PBE0-D3(BJ)/SMD//B3LYP-D4 run on Si–Si bond oxidation by H2O2 in water (Si(GeH3)(SiH3)(OH)-SiH3 cluster model of SiGe), explicit solvation by 3 extra waters, 1 molar etchant, oxidation in more than one elementary step (remark: this method missed its lab check; in ωB97M-V/SMD it lies below a neighboring minimum, so is no barrier from that side) finished: Gibbs energy of activation for TS1 measured from the separated reactants (Si-O formation and H transfer, 25 °C) = 69.9 kJ mol⁻¹
r2SCAN+rVV10//rev-vdW-DF2 run on the reaction Mo((CH3)3CN)2(N(CH3)2)* → Mo((CH3)3CN)2* + N(CH3)2* on Mo(110) (remark: this method puts whole depositions too far uphill; a ligand is bound by another atom than usual) finished: ΔE of reaction with adsorbates at infinite separation = -0.92 eV